According to HSE06, PbZn3Ni36O40 (P-1) (remark: the magnetic order is undecided) has a largest atomic moment of 1.69 μB, a magnetisation of 0.12 T and a lead of parallel spins over the best other order of -88 meV per magnetic atom.
At the HSE06 level, ordered ZnSe0.875S0.125 (F-43m, #216) shows a calculated band gap of 2.53 eV.
At the r2SCAN+rVV10 level, a (10-14)-oriented surface of MgZr2 (R-3m, #166) shows a surface energy of 1.61 J/m².
According to G0W0 with spin-orbit coupling, KSbClF3 (Pbca, #61) has a calculated band gap of 7.39 eV.
At the HSE06 with spin-orbit coupling where it matters, at 300 K level, AgAl3As2Te2 (P-4m2, #115) shows a density-of-states mass of the holes in HSE06 of 1.15 mₑ.
According to r2SCAN, a (13-3)-oriented surface of InAl2Sb3 (Cc, #9) has a surface energy of 0.58 J/m².
At the r2SCAN+rVV10 level, the (001) surface of zabuyelite (Li2CO3) (C2/c) shows a surface energy of 0.36 J/m².
At the r2SCAN+rVV10 level, Sb2SiTe4 (R-3m, #166) shows a density of 6.09 g/cm³, an energy above competing phases of 111 meV/atom and a cohesive energy of 2.91 eV/atom.
At the r2SCAN+rVV10 level, NbCuGa2 (P4/mmm) shows a shear modulus of 88 GPa and a Young's modulus of 223 GPa.
According to r2SCAN, a (0001)-oriented surface of BiPd2Te3 (P-3m1, #164) has a surface energy of 0.29 J/m².
At the r2SCAN level, a (111)-oriented surface of La2IrCu3 (Fmmm, #69) shows a surface energy of 0.92 J/m².
According to r2SCAN+rVV10, (C6H13N2)(H2AsO4)·H2O (P-1, #2) has a shear modulus of 8 GPa and a Young's modulus of 21 GPa.
According to r2SCAN, antifluorite Li2Se has a density of 2.87 g/cm³ and an energy above competing phases of -334 meV/atom. As measured, it has a density of 2.83 g/cm³ (fluorite, X-ray).
According to HSE06 with spin-orbit coupling where it matters, averaged at 300 K, over all directions, CdGaSbSe (R3m, #160) (carriers: holes) has a mean hole mass in HSE06 of 0.17 mₑ.
According to r2SCAN, Cd15MnSi16N32 (P1, #1) has a formation energy of -0.75 eV per atom.
According to r2SCAN, chalcopyrite CuInS2 (I-42d, #122) has an electronic permittivity by r2SCAN of 9.17. Experimentally, it has an electronic permittivity of 6.3 (298 K, from refractive index squared).
According to r2SCAN+U, a (121)-oriented surface of NdCrO3 (Pnma, #62) has an adsorption energy of H on an anion of -0.33 eV.
At the r2SCAN level, a (102)-oriented surface of Tl2PbBi (P4/mmm, #123) shows a surface energy of 0.25 J/m².
At the a fit to the RPA's screening (on r2SCAN's bands) level, stibnite-type Bi2S3 shows an inverse range of the screening of 1.22 Å⁻¹.
According to derived from a search for surface states (r2SCAN), Y2Te5O13 (P-1, #2) has a share of the crystal's semilocal gap that the face keeps of 98 %.
According to r2SCAN, Rb2SiS3 (C2/m) has a depth of the self-trapped hole's level of 1.37 eV and a hole self-trapping energy of 0.46 eV.
According to r2SCAN, a (210)-oriented surface of UCoGe (Pnma, #62) has a surface energy of 1.48 J/m².
At the r2SCAN level, BiCu8Ga7O16 (P1) shows a formation energy of -1.27 eV per atom.
At the r2SCAN level, a (131)-oriented surface of Y5ZrN6 (C2/m, #12) shows a work function of 1.88 eV.